{"formula": "4H-silicon carbide", "case": "point defect Sc_Si, 2a site, 4-fold coordinated by C, average neighbour distance 1.88 Å, at the chemical potentials giving the lowest formation energy, μ_Sc = -1.22 eV and μ_Si = -0.53 eV referenced to the elements", "xc": "r2SCAN with HSE06 band edges + a polaron self-interaction correction", "remark": "not checked against measurements", "formation energy with Fermi level at valence band top (charge 0) [eV]": 3.49}